Simulation summary

compound; space group; case; measured; method; remark; result
SnSiO4; Ima2; -; -; r²SCAN; doubtful; hole effective mass (harmonic mean over directions) 1.839 m_e
PbGe3Se4; Cm; -; -; PET-OMat-S (machine-learned potential); -; "Hill-averaged shear modulus G_H 16.45 GPa; E_VRH 42.05 GPa; ν_VRH 0.278; aggregate compressional wave velocity V_P 2.999 km s⁻¹; v_t (polycrystal) 1.663 km s⁻¹; Debye temperature from elastic wave velocities 186.5 K"
HfZrTi2Si4; Pm; +3.6% biaxial strain in the (001) plane; -; PBEsol; -; "near-Fermi-level density of states (DOS, window half-width ≈ 0.2 eV) 0.309 states/eV per atom; elastic strain energy 33.88 meV/atom; average in-plane stress (tensile positive) 9.103 GPa"
VFe2Al; #139; in the MnFe2Al lattice; -; PBEsol; -; "mean nearest-neighbour (NN) spacing 2.423 Å; ⟨d⟩ from the V site to its 8 NNs 2.423 Å"
MnZnSe2; #8; -; -; LDA; -; net magnetic moment μ 0.00 μB/atom
YSeH; #187; biaxial ε_∥ = +0.5%, (0001) plane; -; revPBE; -; mean atomic volume 17.1 A^3/atom
VS; #187; -; VS (phase not stated): formation enthalpy -188 kJ/mol (298 K); MS2; -; ΔH_f -0.88 eV/atom
ThFe4Al8; #139; -; -; PBEsol; -; "near-Fermi-level density of states (DOS, window half-width ≈ 0.4 eV) 0.582 states/eV per atom; spin polarization around the Fermi energy -27.89 %; Hill-averaged shear modulus G_H 93.80 GPa; E_VRH 229.0 GPa; C11 297.9 GPa; C12 51.87 GPa"